r2SCAN gives Fe$_4$NbTi (space group F$\bar{4}$3m, no. 216) a log moment slope with log volume of 1.39 and a hydrostatic bulk modulus of 159 GPa.
r²SCAN+rVV10 gives SbAs (antimony arsenide) (space group C2/m, no. 12) an energy of formation of 0.02 eV per atom.
r²SCAN+rVV10 predicts that SnZrSeS$_3$ (space group Pmn2$_1$, no. 31) has a field gradient Vzz (Se) of -20.7 ×10²¹ V/m² and a field gradient's asymmetry (Se) of 0.31.
r2SCAN gives PdSrGe$_2$Si (space group I4mm, no. 107) an absorption of a small sphere in water (400 to 700 nm) of 15 μm²/μm³ and an absorption of a small sphere in water (700 to 1350 nm) of 6.4 μm²/μm³.
r²SCAN+rVV10 shifted to the HSE06 gap gives Na$_2$RbCs$_3$As$_2$ (space group P3m1, no. 156) a refractive index at 589 nm (across c) of 3.31 and a refractive index at 589 nm (along c) of 3.19.
r2SCAN predicts that Mn$_8$WTa$_3$ (space group P1, no. 1) has a field gradient Vzz (W) of -5.63 ×10²¹ V/m² and a field gradient's asymmetry (W) of 0.57.
r²SCAN+rVV10 predicts that PuCa$_5$Te$_6$ (space group C2/m, no. 12) has a states at the Fermi level per eV per atom of its element (Ca 3d) of 0.15, a states at the Fermi level per eV per atom of its element (Pu 6d) of 0.25, a states at the Fermi level per eV per atom of its element (Pu 5f) of 3.32, a states at the Fermi level per eV per atom of its element (Te 5s) of 0.001 and a states at the Fermi level per eV per atom of its element (Te 5p) of 0.020.
r2SCAN predicts that MgGeN$_2$ (magnesium germanium nitride) (space group I$\bar{4}$2d, no. 122) has a bulk over shear modulus of 1.88, a longitudinal sound speed of 7.95 km/s, a transverse sound speed of 4.44 km/s, a mean sound speed of 4.94 km/s, a Debye temperature of 647 K and a minimum lattice thermal conductivity of 1.8 W/(m K).
r²SCAN+rVV10 predicts that GaY$_5$Se$_5$ (space group C2/m, no. 12) has a nearest neighbours (Y–Se) of 2.82 Å and a nearest neighbours (Y–Ga) of 2.83 Å.
r2SCAN predicts that Ga$_3$AgCa$_3$Si$_2$ (space group P$\bar{6}$2m, no. 189) has an electrons per atom (filled shells, Ag 4d) of 9.7, a band centre from the Fermi level (filled shells, Ag 4d) of -5.42 eV, an electrons per atom (filled shells, Ga 4s) of 1.3, a band centre from the Fermi level (filled shells, Ga 4s) of -6.36 eV, an electrons per atom (filled shells, Ga 4p) of 2.5 and a band centre from the Fermi level (filled shells, Ga 4p) of -3.03 eV.
r2SCAN predicts that Ga$_2$CuRh$_4$Mg (space group P4/mmm, no. 123) has an interband ε2 (3 eV) of 12 and an interband ε2 (5 eV) of 4.8.
r2SCAN predicts that AlInMo$_4$C$_2$ (space group P$\bar{6}$m2, no. 187) has a colour CIELAB (L*) of 72, a colour CIELAB (a*) of 11, a colour CIELAB (b*) of -1 and a colour CIELAB (C*) of 11.
r²SCAN+rVV10 gives Tb$_5$Sb$_3$ (space group P6$_3$/mcm, no. 193) a largest spin moment within a sphere without 4f moments of 0.18 μB.
r2SCAN gives IrNi$_2$Sb$_6$ (space group P$\bar{3}$1m, no. 162) a states at the Fermi level of 0.29 per eV per atom.
r²SCAN shifted to the HSE06 gap predicts that Hf$_2$Ce$_2$O$_5$Se$_2$ (space group I4/mmm, no. 139) has a refractive index at long wavelengths of 2.18, an electronic permittivity of 4.77, a refractive index at 589 nm of 2.28, a birefringence at long wavelengths of 0.073, a birefringence at 589 nm of 0.178 and an onset of direct absorption at 1 per μm of 2.32 eV.
r2SCAN gives RuMgLa (space group P$\bar{6}$2m, no. 189) an interband ε2 (3 eV) of 13 and an interband ε2 (5 eV) of 6.8.